DFT results

Task: estimate the r2SCAN+rVV10 result for a surface W atom (bonded to 10 W, and to 2 C and Ru of the adsorbate; 0.1 Å above the adsorbate-free surface's top heavy atom) beside intact adsorbed (2,4-dimethylpentadienyl)(ethylcyclopentadienyl)ruthenium on adsorbate-free W(110) (θ = 0.88 nm⁻²) (remark: partly dissociated, with a bond stretched by over 18%).
Answer: minimum bond distance r_min(W–W) 2.71 Å, d_max(W–W) 3.23 Å, shortest W–C_ads bond distance 2.23 Å, W-C bond length to adsorbate (max) 2.27 Å and W–Ru bond length to the adsorbate 2.80 Å